According to LDA, D019 yttrium trialuminide (space group P6_3/mmc) (-1.2% biaxial strain in the (0001) plane) (remark: without LO-TO splitting) has a highest zone-center phonon frequency of 334 cm-1.
At the PBE level, WVC (space group Pmn2_1) (+0.8% uniaxial strain along [100]) shows a density of states within about 0.2 eV of the Fermi level of 0.536 states/eV per atom, an energy relative to the unstrained cell of 0.784 meV/atom and a uniaxial stress, positive in tension of 2.995 GPa.
According to PBEsol, cubic antiperovskite MgCNi3 (at 12 GPa) has a density of states within about 0.2 eV of the Fermi level of 0.830 states/eV per atom.
According to LDA, AlGaInAs3 (space group Cm) (+0.5% uniaxial strain along [001]) has a calculated band gap of 0.38 eV.
At the PBE level, ScMn2Co5B2 (space group P4/mbm) shows a largest spin moment on one atom of 3.180 μB.
According to PET-OMat-S (machine-learned potential), SnSi4C5 (space group R3m) has a volume of 11.6 Å³/atom.
According to PBE, CrAgCs2Cl6 (space group P-3m1) has a lattice constant a of 7.378 Å, a lattice constant c of 6.642 Å, a density of 3.385 g/cm³, a mean distance to the nearest neighbour of 2.678 Å, a shortest distance from Cl to its first shell of neighbours of 2.384 Å and a longest distance from Cl to its first shell of neighbours of 2.384 Å.
At the r2SCAN level, Ge2Si5C5 (space group Cm) (at 4 GPa) (remark: doubtful: the cells may differ in a second way, such as a distortion that only some of them made, so their differences needn't come from the stated change) shows a lattice constant a of 17.91 Å, a lattice constant b of 2.617 Å, a lattice constant c of 6.614 Å, a density of 3.782 g/cm³, a shortest distance from Si to its first shell of neighbours of 1.796 Å and a longest distance from Si to its first shell of neighbours of 2.617 Å.